Computed values

amorphous HfO2 between TiN(001) electrodes, Hf atom (bonded to 2 N at 2.01 to 2.15 Å and 4 O at 2.08 to 2.25 Å; bonded to the added N; 2.2 Å into the amorphous HfO2 from the electrode's outer plane) at N on O's site (2.4 Å into the amorphous HfO2 from the electrode's outer plane) in a stack; LAK ΔSCF on r²SCAN geometries (remark: atoms' shifts narrowly missed their lab check; one small model of the interface; the stack has a lower, rebuilt form; includes a wider rearrangement of the stack; a final state screened by an electron from the metal, up to 1 eV under the poorly screened one; the oxide's binding energies are probably too high); Hf 4f core-level shift relative to the free HfF4 molecule (solid BE from EF, molecular BE from E_vac) -9.42 eV